HfS₂ in P3̄m1, 1T phase, [0001] uniaxial tensile loading, remaining stresses relaxed to zero by r2SCAN+rVV10 (remark: on a k-mesh that may miss the band edges) → calculated band gap at 0% tensile strain 1.32 eV, calculated band gap at 1% tensile strain 1.36 eV, calculated band gap at 2.5% tensile strain 1.42 eV, calculated band gap at 5% tensile strain 1.47 eV, calculated band gap at 7.5% tensile strain 1.48 eV, calculated band gap at 8.8% tensile strain 1.48 eV
BN in P63mc, wurtzite structure, in shear on (10-10) along [-12-10], other stresses relaxed by HSE06 on r2SCAN geometries (remark: on a coarse k-mesh that may miss the band edges) → E_g at σ_max(r2SCAN) 4.37 eV